{"formula": "hexagonal LuY", "sg": "P-6m2, no. 187", "case": "1 + 1 superlattice", "xc": "optB88-vdW", "near-Fermi-level density of states (DOS, window half-width ≈ 0.4 eV) [states/eV per atom]": 1.637}
{"formula": "monoclinic RaN2", "sg": "C2/c, no. 15", "xc": "HSE06", "near-Fermi-level density of states (DOS, window half-width ≈ 0.4 eV) [states/eV per atom]": 0.383}
{"formula": "hexagonal PbSnTe2", "sg": "P-6m2, no. 187", "case": "4 + 4 superlattice", "xc": "r2SCAN+rVV10", "near-Fermi-level density of states (DOS, window half-width ≈ 0.4 eV) [states/eV per atom]": 0.140}
{"formula": "cubic IrFeHf2", "sg": "Fm-3m, no. 225", "xc": "PBEsol", "near-Fermi-level density of states (DOS, window half-width ≈ 0.4 eV) [states/eV per atom]": 0.554, "spin polarization near E_F [%]": 40.38, "max. atomic spin moment m_s [μ_B]": 1.234, "magnetocrystalline anisotropy energy (MAE, easy axis positive) [meV atom⁻¹]": 0.000, "magnetocrystalline anisotropy constant K (K > 0 for an easy axis) [MJ/m³]": 0.000, "orbital magnetic moment of the most magnetic element [μ_B]": 0.020}
{"formula": "CoFeAl4", "sg": "P4/mmm", "xc": "LDA", "near-Fermi-level density of states (DOS, window half-width ≈ 0.4 eV) [states/eV per atom]": 0.440, "spin polarization near E_F [%]": -5.91, "max. atomic spin moment m_s [μ_B]": 0.207}
{"formula": "HfLi2Ag2Hg", "sg": "Cm", "xc": "TM", "near-Fermi-level density of states (DOS, window half-width ≈ 0.4 eV) [states/eV per atom]": 0.466}
{"formula": "Hf2TaNbCr8", "sg": "P-4m2", "case": "2 + 2 superlattice", "xc": "PBEsol", "near-Fermi-level density of states (DOS, window half-width ≈ 0.4 eV) [states/eV per atom]": 0.748}
{"formula": "tetragonal GaInFe2Ru2Cr2", "sg": "P-4m2, no. 115", "case": "1 + 1 superlattice", "xc": "r2SCAN+SOC", "near-Fermi-level density of states (DOS, window half-width ≈ 0.4 eV) [states/eV per atom]": 0.963, "max. atomic spin moment m_s [μ_B]": 2.413, "maximum on-site orbital magnetic moment (absolute value) [μ_B]": 0.077}
{"formula": "orthorhombic PtRuV2", "sg": "Pmmm, no. 47", "case": "1 + 1 superlattice", "xc": "PBEsol", "near-Fermi-level density of states (DOS, window half-width ≈ 0.4 eV) [states/eV per atom]": 1.162, "polycrystalline shear modulus in the Voigt-Reuss-Hill approximation [GPa]": 80.87, "VRH Young's modulus [GPa]": 220.4, "Poisson's ratio ν_H in the Hill approximation": 0.362, "polycrystalline longitudinal elastic wave velocity v_l [km s⁻¹]": 5.538, "speed of sound (shear waves, polycrystal) [km s⁻¹]": 2.572}
{"formula": "orthorhombic Pd2Ni2Si", "sg": "Cmmm, no. 65", "case": "1 + 1 superlattice", "xc": "r2SCAN", "near-Fermi-level density of states (DOS, window half-width ≈ 0.4 eV) [states/eV per atom]": 0.706}
{"formula": "tetragonal CdCoNd2Mg", "sg": "P4/mmm, no. 123", "xc": "HSE06", "near-Fermi-level density of states (DOS, window half-width ≈ 0.4 eV) [states/eV per atom]": 0.576, "spin polarization near E_F [%]": 14.75, "max. atomic spin moment m_s [μ_B]": 2.981}
{"formula": "BaAuGa", "sg": "Pnma", "xc": "mBEEF", "near-Fermi-level density of states (DOS, window half-width ≈ 0.4 eV) [states/eV per atom]": 0.481}
{"formula": "orthorhombic W6MoNb", "sg": "Pmmm, no. 47", "case": "1 + 1 superlattice", "xc": "r2SCAN", "near-Fermi-level density of states (DOS, window half-width ≈ 0.4 eV) [states/eV per atom]": 0.417}
{"formula": "orthorhombic IrGe", "sg": "Pnma, no. 62", "xc": "HISS", "near-Fermi-level density of states (DOS, window half-width ≈ 0.4 eV) [states/eV per atom]": 0.378}
{"formula": "cubic PbMgLa2", "sg": "Fm-3m, no. 225", "xc": "HSE06", "remark": "doubtful: the average over energy may be far from the value at the Fermi level itself, and can even change the other way", "near-Fermi-level density of states (DOS, window half-width ≈ 0.4 eV) [states/eV per atom]": 0.629}
{"formula": "monoclinic TiZrSeTe3", "sg": "Pm, no. 6", "xc": "M11-L", "near-Fermi-level density of states (DOS, window half-width ≈ 0.4 eV) [states/eV per atom]": 0.376}
{"formula": "CoNiIr4Si4", "sg": "P-3m1", "case": "1 + 1 superlattice", "xc": "LDA (VWN)", "near-Fermi-level density of states (DOS, window half-width ≈ 0.4 eV) [states/eV per atom]": 0.368}
{"formula": "Ti2SeS", "sg": "P-6m2", "case": "1 + 1 superlattice", "xc": "LDA", "near-Fermi-level density of states (DOS, window half-width ≈ 0.4 eV) [states/eV per atom]": 0.405}
{"formula": "CsCl-type HgNd", "xc": "LDA", "near-Fermi-level density of states (DOS, window half-width ≈ 0.4 eV) [states/eV per atom]": 2.498, "spin polarization near E_F [%]": 75.50, "max. atomic spin moment m_s [μ_B]": 3.816}
{"formula": "cubic InS", "sg": "Fm-3m, no. 225", "xc": "SG4", "near-Fermi-level density of states (DOS, window half-width ≈ 0.4 eV) [states/eV per atom]": 0.435}
{"formula": "tetragonal Cd2Zn4NiFe", "sg": "P4/mmm, no. 123", "xc": "SOGGA", "near-Fermi-level density of states (DOS, window half-width ≈ 0.4 eV) [states/eV per atom]": 0.504, "spin polarization near E_F [%]": -31.53, "max. atomic spin moment m_s [μ_B]": 2.257}
{"formula": "monoclinic PtSnZr2", "sg": "C2/m, no. 12", "case": "2 + 2 superlattice", "xc": "HSE12s", "near-Fermi-level density of states (DOS, window half-width ≈ 0.4 eV) [states/eV per atom]": 0.544}
{"formula": "CaLaCu2Si2Ge2", "sg": "Amm2", "case": "1 + 1 superlattice", "xc": "HISS", "near-Fermi-level density of states (DOS, window half-width ≈ 0.4 eV) [states/eV per atom]": 0.222}
{"formula": "orthorhombic Cu5RhTa2", "sg": "Amm2, no. 38", "xc": "HSE06", "near-Fermi-level density of states (DOS, window half-width ≈ 0.4 eV) [states/eV per atom]": 0.544}